Task: estimate the PBE result for the (010) surface plane of FeB-type titanium monosilicide (#62) (film thickness 5.5 Å).
Answer: surface energy 1.89 J/m²

Q: What does PBE give for the (010) surface plane of TaWMo (#42) (film thickness 4.6 Å)?
A: The surface energy is 2.76 J/m².

Task: estimate the LDA result for the (110) surface of CuTlSe2 (I-42d) (8.3 Å film) (remark: doubtful: it includes the strain energy of another functional's geometry).
Answer: surface energy 0.51 J/m²

Task: estimate the SevenNet-l3i5 (machine-learned potential) result for the (001) surface plane of rock-salt lutetium monosulfide (film thickness 21.2 Å).
Answer: surface energy 0.52 J/m²

Q: What does PBEsol give for the (11-20) surface of CaHfO2F2 (R3m) (5.5 Å film)?
A: The surface energy is 0.74 J/m².

Q: What does PBE give for the (10-10) surface plane of ScAl3O6 (#164) (film thickness 8.2 Å)?
A: The surface energy is 1.08 J/m².

Q: What does PBEsol give for the (010) surface plane of Pt3Se4Te2 (#12) (film thickness 5.8 Å)?
A: The surface energy is 0.93 J/m².

Q: What does PBEsol give for the (11-20) surface plane of GaBSb2 (#156) (film thickness 7.9 Å)?
A: The surface energy is 0.45 J/m².

Task: estimate the PBEsol result for the (111) surface plane of purple plague (Al2Au) (#225) (film thickness 10.4 Å).
Answer: surface energy 1.22 J/m²

Q: What does EAM (force field) give for the (110) surface plane of face-centered cubic aluminium (film thickness 12.8 Å)?
A: The surface energy is 1.01 J/m².
Experiment gives Al (Fm-3m) a mean surface energy of 0.98 J/m² (solid-vapor surface).

Q: What does PBE give for the (110) surface plane of W2AlSi3 (#99) (film thickness 6.9 Å)?
A: The surface energy is 2.18 J/m².

Q: What does PET-OMAD-S (machine-learned potential) give for the (100) surface plane of Si5C3Ge2 (#5) (film thickness 11.4 Å)?
A: The surface energy is 1.84 J/m².